a-InGaZnO$_{4}$ model prepared by cooling at 3 K/ps, Zn atom (bonded to 4 O; 3.51 Å from the defect) at an O vacancy (charge +2; the missing O was bonded to 1 In and 2 Ga; nearest metals Ga at 2.4 Å, Zn at 2.7 Å, Ga at 2.7 Å, In at 2.8 Å and Zn at 2.8 Å); LAK on r²SCAN geometries (remark: such values missed their lab check; a learned potential made the glass); quadrupole coupling C_Q of ⁶⁷Zn -25.4 MHz